DFT results

| Crystal | Symmetry | Case | Method | Remark | Result |
|---|---|---|---|---|---|
| wurtzite AlN | P63mc | Sc on Al's site next to Y on Al's site, charge -1, spin 1/2, about C1 symmetry, nucleus: Al with 4 N at 1.85 to 1.90 Å, 3.16 Å from the atom with the most spin | HSE06 | - | quadrupole coupling eQVzz/h of ²⁷Al -2.96 MHz; field-gradient asymmetry η 0.34; net spin on the atom (in its Voronoi cell) 0.006 electrons; net s spin on the atom (in its PAW sphere) 0.003 electrons; net p spin on the atom (in its PAW sphere) 0.002 electrons |
| a-InGaZnO4 | - | reaction In-O + HF → In-F + H-O of one molecule with one In-O bond, at one 2.26 Å bond picked as typical, with the attacked In bonded to 6 O, and the leaving O to 2 Zn and 2 In at angles of 90°, 99° and 132° to the bond | PBE0-D3(BJ) on r²SCAN+rVV10 geometries | a learned potential made the glass | calculated gap of the cell at Γ (before the molecule comes) 3.42 eV |
| Si substituting for Co at the coincidence interface of B20 CoSi(001) with two sheets of graphene | - | one antisite atom per 0.77 nm², matched at 4:15 surface cells, rotated by 15°, graphene strained by 0.8% and -3% | r²SCAN+rVV10 | not checked against measurements; an idealized interface, with no sites tried inside the graphene; r2SCAN probably overstates its magnetism; may not be fully relaxed; the host has moments that may be an artifact; the interface was relaxed in a higher electronic state | segregation energy from a substitutional site in bulk CoSi (negative if bound) (most stable site) -2.00 eV |
| lone W adatom on the Mo-alloyed Ru(0001) surface, with Mo in 25% of top-layer sites | - | - | transition-state theory on r²SCAN+rVV10 | not checked against measurements; the added element's arrangement is assumed | rate per path of hopping in the easiest direction (25 °C) 1.2e-07 s⁻¹; rate per path of hopping in the easiest direction (100 °C) 0.00093 s⁻¹; rate per path of hopping in the easiest direction (250 °C) 26 s⁻¹; rate per path of hopping in the easiest direction (400 °C) 7400 s⁻¹ |
| otherwise clean Si(001)-2×1 | - | reaction SnH3* → SnH2* + H* (decomposition of an adsorbed fragment; the group's H moves to a surface Si atom that is three or more bonds from its site, and its Sn atom bonds to a surface Si atom that is two bonds from its site) at the two atoms of one dimer (Si-SnH3 and Si-H), 2.36 nm² cell | transition-state theory on HSE06-D3(BJ)//r²SCAN+rVV10 | r2SCAN+rVV10 missed its lab check on barriers; a state with two lone dangling bonds may have a lower, spin-polarized form | log10 of the rate constant of crossing the barrier in s⁻¹ (400 °C) 10.7; log10 of the rate constant of crossing the barrier in s⁻¹ (600 °C) 11.0; log10 of the rate constant of crossing the barrier in s⁻¹ (800 °C) 11.2; log10 of the rate constant of crossing the barrier in s⁻¹ (1000 °C) 11.3 |
| gaseous Ni(SiCl3)(tmeda)Cl | - | tmeda: tetramethylethylenediamine | ωB97X-D3(BJ) | a ground state's spin is unsure | dipole moment 9.16 D |
| bare TiSi2 (001) substrate (C54 phase) | - | C atom (bonded to N and 3 C; C-N 1.49 Å, C-C 1.53 to 1.54 Å) of intact adsorbed W(NtBu)2(NMe2)2, coverage 0.64 per nm² | PBEsol ΔSCF on r²SCAN+rVV10 geometries | not checked against measurements; the thin slab distorts; the surface is metastable, as it has a lower form; partly dissociated, with a bond stretched by over 18%; a bond of the surface opens | core-level C 1s binding-energy shift (relative to C bonded to N and 3 C in gaseous W(NtBu)2(NMe2)2, after adding the adsorbate-free surface's work function) -1.55 eV |
| amorphous SiO2 with 4.1 OH per nm² | - | band of the C-C stretch of CH bonded to two C and Hf (the lower in wavenumber of 2 such; one mode per cell) at the reacting site after the step O-H* + O-Hf(C5H5)(NMe2)2* → (O)2Hf(C5H5)(NMe2)* + HNMe2 (earlier: HfCp(NMe2)3 binds at O-H and loses NMe2 as HNMe2), 1.5 nm² cell | PBEsol | not checked against measurements; one small patch, and a learned potential made the glass; the product may have lower forms | infrared intensity (per cell, field normal to the surface) 5.9 km/mol |
| aqueous oxidation of the Si-P bond of Si(OH)3-PH2 (a cluster model of phosphorus-doped silicon) by H2O2 | - | 3 further explicit waters, etchant at 1 mol/L, multistep oxidation | ωB97M-V/C-PCM//B3LYP-D4 | this method missed its lab check | Gibbs energy of the reactant complex relative to the separated reactants (25 °C) 17.0 kJ/mol; Gibbs energy of the intermediate relative to the separated reactants (adduct, 25 °C) 93.1 kJ/mol; Gibbs energy of the second transition state relative to the separated reactants (P-O forms, Si-P breaks, O-O breaks and 2 H transfers, 25 °C) 115.8 kJ/mol; Gibbs energy of the product complex relative to the separated reactants (25 °C) -414.2 kJ/mol |
| dissociation of adsorbed MoF6 into adsorbed MoF5 and F on F-precovered Mo(321) (10.8 F atoms per nm²) | - | 1.11 nm² cell | r²SCAN+rVV10//rev-vdW-DF2 | the same calculation in rev-vdW-DF2 missed its lab check on clean surfaces' barriers; it may split as it lands | activation barrier from the adsorbed reactant 0.19 eV |
| wurtzite CdS, space group P6₃mc (No. 186), doped with Al at 2.78% of the Cd sites (5.5×10^20 cm^-3) | - | periodic array of neutral dopants, at the undoped r2SCAN+rVV10 lattice, no spin-orbit coupling | r2SCAN | the same calculation in HSE06 missed its lab check | calculated change in the band gap on doping (between the host-like band edges) -0.020 eV |
| hydroxylated (0001) surface of α-Al2O3 at a bridging OH coverage of 15.3 nm⁻² | - | band of the rock of CH3 bonded to Si (the 2nd highest in wavenumber of 3 such; 2 modes per cell) at the reacting site before the step O-SiMe3* + ZnEt2 → O-ZnEt* + SiMe3Et (earlier: SiMe3(NMe2) binds at O-H and loses NMe2 as HNMe2), 1.4 nm² cell | r²SCAN+rVV10 | not checked against measurements | infrared intensity (per cell, field normal to the surface) 1.0 km/mol |
| bulk BAs (F-43m) in which C substitutes for 6.25% of the B (N_C = 2.3×10²¹ cm⁻³) | - | periodic array of neutral dopants, at the undoped r2SCAN lattice, no spin-orbit coupling | LAK on r²SCAN geometries | not checked against measurements | Fermi level above the conduction band edge (undoped host with as many electrons in rigid bands) 0.436 eV; density of states at the Fermi level (undoped host with as many electrons in rigid bands) 9.3e+21 per eV per cm³ |
| dissociation of adsorbed C2H6 into adsorbed C2H5 and H on W(110) | - | - | RPBE//rev-vdW-DF2 | - | energy of the transition state relative to the gas-phase reactant 1.06 eV |
| a regular Al-O bond near the interface of Al2O3 on Ge(001) | - | 0.9 Å into the amorphous Al2O3 from interface 1, the upper (001) face of Ge against Al2O3, total charge 0, reaction: Al-O + HF → Al-F + H-O | HSE06 + transition-state theory with a kT/h prefactor | one path at one site in one model; a route with other bond changes is lower; not checked against measurements | log10 of the zero-point-corrected forward rate per second (at 125 °C) 0.5; log10 of the zero-point-corrected forward rate per second (at 400 °C) 5.8 |
| CH3C(CH)CH3(ads) → CH3C(C)CH3(ads) + H(ads) on Si-terminated Mo5Si3(110) | - | - | optB88-vdW//rev-vdW-DF2 | the same calculation in rev-vdW-DF2 missed its lab check | activation barrier from the adsorbed reactant 0.80 eV |
| amorphous In-Ga-Zn oxide (In:Ga:Zn = 1:4:1) | - | O atom (bonded to 1 In and 2 Ga at 1.85 to 2.00 Å), defect-free, quenched sample 3 | r²SCAN with semicore states | such values missed their lab check; a learned potential made the glass | quadrupole coupling C_Q of ¹⁷O 5.69 MHz |
| trivalent silicon defect bonded to three oxygen atoms near the SiO2/Si(001) interface in model 4 | - | 3.8 Å into the amorphous SiO2 from interface 1, total charge +1, reaction: Si-H + H on an anion → bare Si + H2 | HSE06 | one path at one site in one model; the bonds that change differ from those named; this method missed its lab check | energy of the transition state relative to the neutral dangling bond alone, H2 in the gas and a hole at the valence edge of Si -0.46 eV; energy of the final state relative to the neutral dangling bond alone, H2 in the gas and a hole at the valence edge of Si -1.27 eV |
| SiH2I2 adsorbed on Co/Si-terminated CoSi(100) precovered with 3.4 CO per nm² | - | 1.17 nm² cell | optB88-vdW//rev-vdW-DF2 | the same calculation in rev-vdW-DF2 missed its lab check on clean surfaces; an adsorbed state may be short-lived; an adsorbate has partly split; it may split as it lands | change in adsorption energy from the clean surface (positive if weaker) 0.05 eV |
| ordered Hf0.5Zr0.5O2 | P2_1, monoclinic | tantalum incorporated on the zirconium sublattice, an ordered alloy | DD-RSH-CAM | - | distance from the Ta atom to its nearest neighbour, O (charge -3) 2.02 Å; displacement of the Ta atom from the lattice site (charge -3) 0.76 Å |
| HfSiO4 | I41/amd | Ni on Hf's site, charge 0, spin 1, about C1 symmetry, nucleus: Hf with 8 O at 2.08 to 2.29 Å, 3.28 Å from the atom with the most spin | DD-PBE0 on HSE06 geometries | hardly checked against measurements for such a metal; the isotropic part lacks core polarization | isotropic ¹⁷⁷Hf hyperfine coupling a -1.47 MHz; axial ¹⁷⁷Hf hyperfine coupling b (A∥ = a + 2b) 0.08 MHz |
| GaN(0001) surface with 75% of the surface Ga sites terminated by OH and 25% by H2O | - | band of the O-H stretch of weakly hydrogen-bonded OH bonded to Ga (the lower in wavenumber of 2 such; 5 modes per cell), 1.0 nm² cell | PBEsol | the slab has an unscreened polarization field; another conformer than in r2SCAN+rVV10 | mean length of the stretching bonds 0.985 Å |
| hydroxylated (-111) face of monoclinic-phase ZrO2 bearing 4.5 bridging OH groups per square nanometer | - | surface Zr atom (bonded to 6 O, and to O of the adsorbate; 1.3 Å below the adsorbate-free surface's top heavy atom) beside the adsorbed product of the step O-Hf(NEtMe)3* + H2O → O-Hf(NEtMe)2(OH)* + HNEtMe (earlier: Hf(NEtMe)4 binds at O-H and loses NEtMe as HNEtMe), coverage 0.75 per nm² | r²SCAN ΔSCF on r²SCAN+rVV10 geometries | its lab check passed, but had no case like this; the product may have lower forms; less sure, as electrons probably drifted into a level that the hole pulls down; less sure for a transition metal in a compound | core-level Zr 3d5/2 binding-energy shift (relative to the substrate's own line) 0.29 eV; final-state (screening) part of the Zr 3d5/2 shift (relative to the substrate's own line) 0.10 eV |
| dissociation of adsorbed H2O to adsorbed OH and H on Ir(211) with 1.6 preadsorbed acetylacetonate ligands per nm² | - | 1.82 nm² cell, acac: acetylacetonate | RPBE//rev-vdW-DF2 | the layer has a lower arrangement that the search missed; counts from the reactant's rearranged layer; the top may be too high, as its layer is in a higher form than the reactant's; the search may have missed a lower arrangement of the layer; any barrier to entering the layer is left out | energy of the transition state relative to the gas-phase reactant 0.73 eV |